Simulation summary

Compound & Symmetry & System & Functional & Remark & Result \\
\hline
rhombohedral nickel fluoride NiF3 & #148 & - & MS0 & - & largest spin moment on one atom 1.375 μB \\
rhombohedral BaPb2C2O6F2 & #166 & 2D form, 2-layer slab & GGA-PBEsol & - & ionization potential 5.21 eV \\
orthorhombic In2TeS & #31 & - & r²SCAN & doubtful: it relaxed to a cell whose proportions differ from the given one's by over 8% & longitudinal speed of sound in a polycrystal 2.735 km/s; transverse speed of sound in a polycrystal 1.652 km/s; elastic Debye temperature 174.8 K \\
Ca3Fe3Si2SbO14 & P321 & - & GGA-PBEsol & not the ground state & largest spin moment on one atom 3.743 μB \\
orthorhombic intermetallic La3Co(001) surface & #62 & 16.2-Å-thick slab & r²SCAN & - & surface energy 0.88 J/m² \\
monoclinic yttrium scandium aluminum nitride Y2ScAlN4 & #12 & Zr atom occupying an Y lattice site, substituted fraction x = 1/8 & GGA-PBEsol & - & substitution energy -0.76 eV \\
HfSbS4 & - & P atom occupying a S lattice site (next to 2 Hf and 1 Sb) in a sheet, substituted fraction x = 1/24 & HSEsol & doubtful & work function 5.98 eV \\
monoclinic Pb3Sn2Se4Te & #8 & neutral Pb vacancy (site 3 of 3), 30-atom supercell, referenced to the pure elements & HSE & doubtful: it includes the strain energy of another functional's geometry & formation energy 1.83 eV \\